Simulation summary

tetragonal AuIrTi$_4$ in P4/mmm by r2SCAN -> crystallographic density D$_x$ 9.944 g/cm³, mean nearest-neighbour distance 2.746 Å, unit-cell edge length a 3.037 Å, lattice constant c 10.51 Å, average nearest-neighbor distance at the 8-coordinate Au site 2.843 Å